Calculated properties

r2SCAN gives W_Ga + H near the interface of amorphous SiO2 on amorphous InGaZnO4 (in the amorphous InGaZnO4, 6.1 Å away from interface 1) (remark: one site in one model; includes a wider rearrangement of the stack; an unsure charge correction; the passivant doesn't stay bonded at the defect; not checked against measurements) an E_b(H) at constant q = +3 (vs. free H atom, E_b > 0 means bound) of 2.67 eV, a hydrogen binding energy (positive when bound, relative to the free atom) for E_F at the top of the valence band of amorphous InGaZnO4 of 4.30 eV, an energy released on binding a free H atom, with the Fermi level at mid-gap of amorphous InGaZnO4 of 3.54 eV and a binding energy E_b referenced to an isolated H atom, positive for a bound state, for the Fermi level at the conduction band minimum of amorphous InGaZnO4 of 2.79 eV.